First-principles data

tetragonal SrNi2Ge2 [I4/mmm, No. 139] by DFT-r2SCAN => one-dimensional rms displacement of Sr atoms at 298 K 0.097 angstrom, one-dimensional rms displacement of Ni atoms at 298 K 0.130 angstrom, one-dimensional rms displacement of Ge atoms at 298 K 0.122 angstrom
monoclinic Sc2CoSi2 [C2/m, No. 12] by DFT-r2SCAN => one-dimensional rms displacement of Sc atoms at 298 K 0.073 angstrom, one-dimensional rms displacement of Co atoms at 298 K 0.069 angstrom, one-dimensional rms displacement of Si atoms at 298 K 0.070 angstrom